Within r²SCAN+rVV10, TaW2ZrS8 (Pmm2) is found to have an electronic density of states near the Fermi level (within about 0.4 eV) of 0.407 states/eV per atom.
L10 IrV was studied in PW91, where its electronic density of states near the Fermi level (within about 0.4 eV) equals 1.113 states/eV per atom.
PtHgIn (P3m1) (P3m1 chemical order, 33% hetero-pairs) was studied in optB88-vdW, where its electronic density of states near the Fermi level (within about 0.4 eV) equals 0.403 states/eV per atom and its E − E(P3m1 order, 67% unlike pairs) equals -9.158 meV atom⁻¹.
IrRh2Co9 (P-62m) (+0.75% biaxial strain in the (0001) plane) was studied in PBE (remark: doubtful: the average over energy may be far from the value at the Fermi level itself, and can even change the other way), where its electronic density of states near the Fermi level (within about 0.4 eV) equals 1.137 states/eV per atom.
NbV3S4Se4 (P3m1) was studied in LDA, where its electronic density of states near the Fermi level (within about 0.4 eV) equals 0.668 states/eV per atom, its spin polarisation of the electronic states near the Fermi level equals -6.20 % and its largest on-site spin moment equals 0.596 μB.
Within PBEsol, RhCo3 (P-6m2) (pressurized to 20 GPa) is found to have an electronic density of states near the Fermi level (within about 0.4 eV) of 1.112 states/eV per atom and a largest on-site spin moment of 1.534 μB.
Zr2Ti2Hf3Si5 (C2) (pressurized to 3 GPa) was studied in PBEsol, where its electronic density of states near the Fermi level (within about 0.4 eV) equals 0.691 states/eV per atom.
W5MoN6 (Imm2) was studied in PBEsol, where its electronic density of states near the Fermi level (within about 0.4 eV) equals 0.509 states/eV per atom.
Cu2FeSnSe4 (I-42m) (+0.5% biaxial strain in the (001) plane) was studied in r2SCAN, where its electronic density of states near the Fermi level (within about 0.4 eV) equals 0.250 states/eV per atom and its largest on-site spin moment equals 3.182 μB.
Within r2SCAN, Pb3V2O7 (I4/mmm) is found to have an electronic density of states near the Fermi level (within about 0.4 eV) of 0.351 states/eV per atom.
Mn2PtGa (Pmmm) was studied in LDA (VWN), where its electronic density of states near the Fermi level (within about 0.4 eV) equals 0.881 states/eV per atom and its largest on-site spin moment equals 2.872 μB.
NbTi3O8 (C2/m) (+2.4% biaxial strain in the (001) plane) was studied in r2SCAN (remark: doubtful: the average over energy may be far from the value at the Fermi level itself, and can even change the other way), where its electronic density of states near the Fermi level (within about 0.4 eV) equals 0.324 states/eV per atom and its spin polarisation of the electronic states near the Fermi level equals 62.45 %.
Within TPSS, HfZrV2S8 (P2/m) is found to have an electronic density of states near the Fermi level (within about 0.4 eV) of 0.463 states/eV per atom, a spin polarisation of the electronic states near the Fermi level of 74.77 % and a largest on-site spin moment of 1.095 μB.
PtPd2 (Cmmm) was studied in PBE (remark: doubtful), where its electronic density of states near the Fermi level (within about 0.4 eV) equals 1.598 states/eV per atom.
Ge4S5TeSe2 (Cm) (on the lattice of Sn4S5TeSe2) was studied in PBE (remark: doubtful), where its electronic density of states near the Fermi level (within about 0.4 eV) equals 0.296 states/eV per atom.
Within PBE, TiVCo2Si2 (Pmn21) is found to have an electronic density of states near the Fermi level (within about 0.4 eV) of 0.807 states/eV per atom.
Hf2ZrNbS8 (P-3m1) (-1% isotropic strain within the (0001) plane) was studied in PBE+D3(BJ), where its electronic density of states near the Fermi level (within about 0.4 eV) equals 0.208 states/eV per atom, its strain energy equals 2.449 meV atom⁻¹ and its avg. in-plane stress (+ = tension) equals -1.789 GPa.
HfTi3Si4 (P21/m) was studied in LAK, where its electronic density of states near the Fermi level (within about 0.4 eV) equals 0.335 states/eV per atom.
Sr2Cu3InO7 (Pmmm) was studied in PBEsol+D3(BJ)+U, where its electronic density of states near the Fermi level (within about 0.4 eV) equals 0.264 states/eV per atom.
Ge7SiC8 (P3m1) (+0.8% isotropic strain within the (0001) plane) was studied in LDA, where its electronic density of states near the Fermi level (within about 0.4 eV) equals 0.172 states/eV per atom.
Within r2SCAN, T2-V5B2Si (+2% [110] uniaxial strain) is found to have an electronic density of states near the Fermi level (within about 0.4 eV) of 0.408 states/eV per atom, a strain energy of 5.706 meV atom⁻¹ and a σ_uniaxial (tensile > 0) of 8.139 GPa.
Within revPBE, CaCdNi4O8 (F-43m) is found to have an electronic density of states near the Fermi level (within about 0.4 eV) of 0.504 states/eV per atom, a spin polarisation of the electronic states near the Fermi level of 79.65 % and a largest on-site spin moment of 0.739 μB.
Within PBE, Ru3IrO8 (P2/m) is found to have an electronic density of states near the Fermi level (within about 0.4 eV) of 0.607 states/eV per atom.
Within PBE, Ir5CoAl6 (Cmmm) (-1% [100] uniaxial strain) is found to have an electronic density of states near the Fermi level (within about 0.4 eV) of 0.254 states/eV per atom, a spin polarisation of the electronic states near the Fermi level of 25.04 %, a largest on-site spin moment of 0.641 μB, a strain energy of 1.277 meV atom⁻¹ and a σ_uniaxial (tensile > 0) of -3.009 GPa.